## bare (010) surface of NiSi (space group Pnma, b < a and b < c), surface Si atom (bonded to 4 Ni and Si, and to Cl and W of the adsorbate; 0.1 Å above the adsorbate-free surface's top heavy atom) beside intact adsorbed WCl5, surface coverage 0.89 nm⁻²
PBEsol ΔSCF on r2SCAN+rVV10 geometries results
remark: its lab check passed, but had no case like this; the thin slab distorts; the surface is metastable, as it has a lower form; at best metastable, as a reacted form is lower
core-level Si 2p3/2 binding energy (from the Fermi level, calibrated to one measured line): 100.15 eV
core-level Si 2p3/2 binding-energy shift (relative to the substrate's own line): 0.38 eV

## the aqueous cleavage of the Ge-O bond of Ge(OH)3-OH by HF, 3 further explicit waters, etchant at 1 mol/L, associative path
r2SCAN-D4/SMD//B3LYP-D4 results
remark: this method missed its lab check; in ωB97M-V/SMD it lies below a neighboring minimum, so is no barrier from that side
Gibbs energy of the second transition state relative to the separated reactants (H transfer, 25 °C): -0.9 kJ/mol

## β-Ga2O3 [C2/m], In at the Ga position paired with Mg at the Ga position (In_Ga–Mg_Ga), charge +1, spin 1, on the Ga site with 6 O at a mean 2.00 Å and the Ga site with 6 O at a mean 2.00 Å, about C1 symmetry, nucleus: Ga with 4 O at 1.81 to 1.92 Å, 1.92 Å from the atom with the most spin
r2SCAN on HSE06 geometries results
quadrupole coupling eQVzz/h of ⁶⁹Ga: 28.7 MHz
net spin on the atom (in its Voronoi cell): -0.006 electrons

## hydroxylated m-ZrO2 (001) surface, bridging OH density 7.5 nm⁻², following replacement of 1.9 OH nm⁻² by F, periodic surface cell, 1.07 nm² in area
RPBE//r2SCAN+rVV10 results
shift of the vacuum level from the unmodified surface (against the potential deep in the slab): 0.29 eV

## iodine adatom on the (110) face of CoSi2 with both cobalt and silicon in the terminating layer
r2SCAN+rVV10//rev-vdW-DF2 results
remark: the same calculation in rev-vdW-DF2 missed its lab check
adsorption energy (negative if bound): -2.80 eV
formation energy (against HI(g) and H2(g)): -1.71 eV

## diamond (C), substitutional Be paired with substitutional S (Be_C–S_C), charge -1, spin 1/2, about Cs symmetry, nucleus: C with 4 C at 1.54 to 1.56 Å, 2.96 Å from the atom with the most spin
PBEsol on HSE06 geometries results
isotropic ¹³C hyperfine coupling a: 28.8 MHz
axial ¹³C hyperfine coupling b (A∥ = a + 2b): 1.03 MHz
net spin on the atom (in its Voronoi cell): 0.012 electrons

## clean (110) surface of tungsten, surface W atom (bonded to 10 W, and to N of the adsorbate; 0.1 Å above the adsorbate-free surface's top heavy atom; one of 2 alike) beside the adsorbed product of the step NH3 → NH2* + H* (NH3 dissociates at a bond to H), surface coverage 0.88 nm⁻²
RPBE ΔSCF on r2SCAN+rVV10 geometries results
remark: its lab check passed, but had no case like this; the product may have lower forms
core-level W 4f7/2 binding energy (from the Fermi level, calibrated to one measured line): 31.30 eV
core-level W 4f7/2 binding-energy shift (relative to the substrate's own line): -0.09 eV

## bare (10-10) surface of GaN, ordered monolayer of the carboxylic acid C11H5F17O2 (R-COOH → RCOO* + H*, R = 1H,1H,2H,2H-perfluorodecyl, H* on a surface anion), areal density 2.03 nm⁻², 1-molecule supercell
rev-vdW-DF2 results
remark: this kind of calculation missed its lab check
monolayer thickness (from the uncoated surface's top atom to the molecules', not counting H): 9.5 Å